Computed values

Q: What does vdW-DF2 give for the point defect Rh_Cu in T′-lanthanum cuprate (space group #139) (1 of 5 replaced)?
A: The density of states within about 0.4 eV of the Fermi level is 0.252 states/eV per atom, the spin polarisation near the Fermi level is -32.23 %, the net spin moment of the cell is 1.962 μB and the largest spin moment on one atom is 1.014 μB.